Calculated properties

Calculations on the gas-phase reaction Ti(CH3CH(CH3)O)4 → Ti(CH3CH(CH3)O)3 + CH3CH(CH3)O with RPBE//PBE0-D3(BJ) (remark: not checked against measurements) yield a reaction enthalpy ΔrH at T = 298 K of 344.9 kJ mol⁻¹. With ωB97M-V//ωB97X-D3(BJ), we obtain for the formation of Co(N(CH₃)₂)(CO)₃ and SiH₃CH₂CHCH₂ from Co(CH₂CHCH₂)(CO)₃ and SiH₃N(CH₃)₂ by gas-phase ligand exchange (remark: not checked against measurements; a ground state's spin is unsure) an enthalpy change of the reaction at 298 K of 102.8 kJ mol⁻¹, a reaction Gibbs energy ΔrG at 100 °C and 1 bar of 83.5 kJ mol⁻¹, a reaction Gibbs energy ΔrG at 200 °C and 1 bar of 79.0 kJ mol⁻¹, a reaction Gibbs energy ΔrG at 300 °C and 1 bar of 74.4 kJ mol⁻¹ and a reaction Gibbs energy ΔrG at 400 °C and 1 bar of 70.0 kJ mol⁻¹. With CCSD(T)//PBE0-D3(BJ), we obtain for the gas-phase reaction RuCp2 + H2 → RuCpH + CpH (remark: not checked against measurements) a reaction enthalpy ΔHr at T = 298 K of 374.6 kJ mol⁻¹. With CCSD(T)//PBE0-D3(BJ), we obtain for the gas-phase reaction Al(C2H5)Cl2 → AlCl2 + C2H5 (remark: not checked against measurements) a reaction enthalpy ΔrH at T = 298 K of 327.1 kJ mol⁻¹. Calculations on the gas-phase reaction MoOBr2 → MoOBr + Br with CCSD(T)//PBE0-D3(BJ) (remark: not checked against measurements) yield a reaction enthalpy ΔrH at T = 298 K of 363.8 kJ mol⁻¹. Calculations on the gas-phase reaction Si(iPr)Cl3 → SiHCl3 + propene with r²SCAN-D4//PBE0-D3(BJ) (remark: not checked against measurements) yield a reaction enthalpy ΔHr at T = 298 K of 138.2 kJ mol⁻¹. Calculations on the gas-phase formation of WO₂(CH₃O)Cl and HCl from WO₂Cl₂ and CH₃OH by protonolysis with PW6B95-D3(BJ)//ωB97X-D3(BJ) (remark: the same calculation in ωB97M-V missed its lab check on transition metals' reaction enthalpies) yield an enthalpy change of the reaction at 298 K of -0.2 kJ mol⁻¹. With CCSD(T)//PBE0-D3(BJ), we obtain for the gas-phase reaction SnH3(OEt) → SnH4 + MeCHO (remark: not checked against measurements) a reaction enthalpy ΔHr at T = 298 K of 76.1 kJ mol⁻¹. Calculations on the bimolecular oxidative-addition reaction between Ru(CH₂CHCHCH₂)(CO)₂(g) and SiH₄(g) producing RuH(CH₂CHCHCH₂)(SiH₃)(CO)₂(g) with PBE0-D3(BJ)//ωB97X-D3(BJ) (remark: the same calculation in ωB97M-V missed its lab check on transition metals' reaction enthalpies; the bond is only partly broken in the product) yield an enthalpy change of the reaction at 298 K of -112.2 kJ mol⁻¹. Calculations on the bimolecular oxidative-addition reaction between RhH(CO)₃(g) and SiH₂Cl₂(g) producing RhH₂(SiHCl₂)(CO)₃(g) with CCSD(T)//ωB97X-D3(BJ) (remark: the same calculation in ωB97M-V missed its lab check on transition metals' reaction enthalpies) yield an enthalpy change of the reaction at 298 K of -78.5 kJ mol⁻¹. With ωB97M-V//ωB97X-D3(BJ), we obtain for the gas-phase insertion WF6 + SiH2 → W(SiH2F)F5 (remark: this method missed its lab check on transition metals' reaction enthalpies) an enthalpy change of the reaction at 298 K of -191.4 kJ mol⁻¹, a reaction Gibbs energy ΔrG at 100 °C and 1 bar of -142.4 kJ mol⁻¹, a reaction Gibbs energy ΔrG at 200 °C and 1 bar of -128.6 kJ mol⁻¹, a reaction Gibbs energy ΔrG at 300 °C and 1 bar of -114.7 kJ mol⁻¹ and a reaction Gibbs energy ΔrG at 400 °C and 1 bar of -100.8 kJ mol⁻¹. With ωB97M-V//PBE0-D3(BJ), we obtain for the gas-phase reaction AlMe2(vinyl) → AlHMe2 + C2H2 (remark: not checked against measurements) a reaction enthalpy ΔHr at T = 298 K of 184.5 kJ mol⁻¹, a free energy change ΔG for the reaction at 298 K, 1 bar of 145 kJ mol⁻¹, a free energy change ΔG for the reaction at 500 K, 1 bar of 116 kJ mol⁻¹ and a free energy change ΔG for the reaction at 700 K, 1 bar of 87 kJ mol⁻¹. With ωB97M(2)//PBE0-D3(BJ), we obtain for the gas-phase reaction SiCl2(CH3)2 → SiCl2(CH2)(CH3) + H (remark: not checked against measurements) a reaction enthalpy ΔrH at T = 298 K of 431.7 kJ mol⁻¹. Calculations on the gas-phase reaction VI4 + NH3 → VI3(NH2) + HI with PBE0-D3(BJ) (remark: not checked against measurements) yield a reaction enthalpy ΔHr at T = 298 K of 40.3 kJ mol⁻¹ and an entropy change of the reaction at 298 K and 1 bar of 25 J/(mol K). With r²SCAN+rVV10//PBE0-D3(BJ), we obtain for the gas-phase reaction CH3CH2CCH → CH2CCH + CH3 a reaction enthalpy ΔrH at T = 298 K of 285.2 kJ mol⁻¹. With r²SCAN-D4//PBE0-D3(BJ), we obtain for the gas-phase reaction AlCl2(NHMe) → AlHCl2 + HN=CH2 (remark: not checked against measurements) a reaction enthalpy ΔHr at T = 298 K of 206.6 kJ mol⁻¹. Calculations on the gas-phase reaction TeH(OtBu) → Te + tBuOH with CCSD(T)//PBE0-D3(BJ) (remark: not checked against measurements; spin-orbit coupling is treated only roughly) yield a reaction enthalpy ΔHr at T = 298 K of 40.9 kJ mol⁻¹. Calculations on the gas-phase reaction Hdmpd → CH3C(CH3)CHCCH2 + CH3 (Hdmpd: 2,4-dimethyl-1,3-pentadiene, dmpd: 2,4-dimethylpentadienyl) with rev-vdW-DF2//PBE0-D3(BJ) yield a reaction enthalpy ΔrH at T = 298 K of 344.4 kJ mol⁻¹. With PBE0-D3(BJ), we obtain for the gas-phase reaction Ti(NEtMe)4 + H2O → Ti(NEtMe)3(OH) + HNEtMe (remark: not checked against measurements) a reaction enthalpy ΔHr at T = 298 K of -49.0 kJ mol⁻¹ and an entropy change of the reaction at 298 K and 1 bar of 40 J/(mol K). With r²SCAN-D4//PBE0-D3(BJ), we obtain for the gas-phase reaction BCl2(NEt2) → BHCl2 + EtN=CHMe (remark: not checked against measurements) a reaction enthalpy ΔHr at T = 298 K of 210.7 kJ mol⁻¹. Calculations on the gas-phase reaction Ir(EtCp)(chd) → Ir(EtCp) + chd (chd: 1,3-cyclohexadiene) with PBE0-D3(BJ) (remark: not checked against measurements) yield a reaction enthalpy ΔrH at T = 298 K of 463.8 kJ mol⁻¹ and a ΔrS(298 K, 1 bar) of 228 J/(mol K). Calculations on the metathesis reaction SiBr₄ + AlCl₃ → SiBr₃Cl + AlBrCl₂ in the gas phase with CCSD(T)//ωB97X-D3(BJ) (remark: not checked against measurements) yield an enthalpy change of the reaction at 298 K of -4.0 kJ mol⁻¹. With CCSD(T)//PBE0-D3(BJ), we obtain for the gas-phase reaction SiPh(OMe)3 + NH3 → Si(NH2)(OMe)3 + C6H6 (remark: not checked against measurements) a reaction enthalpy ΔHr at T = 298 K of -56.9 kJ mol⁻¹. Calculations on the gas-phase protolysis CoCp(CO)2 + CH3OH → Co(CH3O)(CO)2 + CpH with PW6B95-D3(BJ)//ωB97X-D3(BJ) (remark: the same calculation in ωB97M-V missed its lab check on transition metals' reaction enthalpies) yield an enthalpy change of the reaction at 298 K of 141.4 kJ mol⁻¹.